r²SCAN gives a (1 1 -1) slab of ordered ZnSiSb$_{0.5}$As$_{1.5}$ [C2, #5] (terminated by ZnSiSbAs over SiAs, from the bulk band edges) an electron affinity (EA) of 4.05 eV. r²SCAN gives a (2 0 -1) slab of La$_{2}$SiO$_{5}$ [C2/c, #15] (terminated by half a layer of O over O, from the bulk band edges) an electron affinity (EA) of 1.11 eV. HSE06 predicts that a (1 0 1) slab of chalcopyrite GaCuS$_{2}$ (terminated by Cu over S and Cu, from the bulk band edges) has an electron affinity (EA) of 3.70 eV. r²SCAN predicts that the (10-11) surface of Sr5V3O13 [P63/m] (ending in half a plane of O over half a plane of Sr, O, half a plane of O and SrVO, from the bulk band edges) has an electron affinity (EA) of 4.33 eV.